First-principles data

Calculations on Ag2Au3Zn8 (#12) with r2SCAN yield an electrons per atom (filled shells, Ag 4d) of 9.8, a band centre from the Fermi level (filled shells, Ag 4d) of -5.60 eV, an electrons per atom (filled shells, Au 5d) of 9.8, a band centre from the Fermi level (filled shells, Au 5d) of -5.13 eV, an electrons per atom (filled shells, Zn 3d) of 10 and a band centre from the Fermi level (filled shells, Zn 3d) of -7.83 eV.
Calculations on Ag5La4Mg (#123) with r2SCAN yield a nearest neighbours (Ag–Ag) of 2.94 Å, a nearest neighbours (Mg–Ag) of 3.00 Å and a nearest neighbours (La–Ag) of 3.28 Å.